DFT results

Within r2SCAN+rVV10, HfTi2O6 (P321) is found to have a formation energy of -3.5 eV per atom.
Within r2SCAN+rVV10, BiRh<sub>3</sub>Te<sub>2</sub> (Cmcm) is found to have a formation energy of -0.3 eV per atom.
Within DFT (r2SCAN), V<sub>5</sub>S<sub>4</sub> (I4/m) is found to have a formation energy of -1.1 eV per atom.
Sc<sub>4</sub>Os<sub>7</sub>Ge<sub>6</sub> (Im-3m) was studied in DFT (r2SCAN), where its formation energy equals -0.5 eV per atom.
TaNi3 (Pmmn) was studied in DFT (r2SCAN), where its formation energy equals -0.3 eV per atom.
RbLaYPt<sub>6</sub> (P-3m1) was studied in DFT (r2SCAN), where its formation energy equals -0.9 eV per atom.
TcSi<sub>7</sub>Se<sub>8</sub>S<sub>7</sub>F (P1) was studied in r2SCAN+rVV10, where its formation energy equals -0.6 eV per atom.
Within DFT (r2SCAN), orthorhombic MgGeN<sub>2</sub> is found to have a formation energy of -0.7 eV per atom.
Within DFT (r2SCAN), CaLa<sub>2</sub>Gd<sub>2</sub>MgSi<sub>2</sub>O<sub>12</sub> (I4<sub>1</sub>/acd) is found to have a formation energy of -3.4 eV per atom.
Within DFT (r2SCAN), ScGa<sub>2</sub> (Imma) is found to have a formation energy of -0.6 eV per atom.
Within DFT (PBEsol), Sr<sub>2</sub>YS<sub>3</sub> (I4/mmm) is found to have a formation energy of -2.1 eV per atom.
Within DFT (r2SCAN), Hf<sub>6</sub>CN<sub>2</sub> (P-31m) is found to have a formation energy of -1.2 eV per atom.
Hf3NiPt2 (Pnma) was studied in DFT (r2SCAN), where its formation energy equals -0.9 eV per atom.
HgZn34PtTe36 (Pmm2) was studied in DFT (r2SCAN), where its formation energy equals -0.5 eV per atom.
LuWO<sub>4</sub> (P2/c) was studied in r2SCAN+U+rVV10, where its formation energy equals -3.0 eV per atom.
Eu<sub>2</sub>BeSi<sub>3</sub> (P6<sub>3</sub>/mmc) was studied in DFT (r2SCAN), where its formation energy equals -0.5 eV per atom.